r²SCAN+rVV10 predicts that SrCa4Se5 (C2/m) has a hole effective mass at 14° from [101] of 0.76 m_0, a mh* along b of 0.77 m_0 and a hole effective mass at 6° from [10−1] of 0.78 m_0.